Calculated properties

Q: What does HSE give for Au4Mg2SiGeS6Se2 in Cm?
A: The formation energy is -0.50 eV/atom.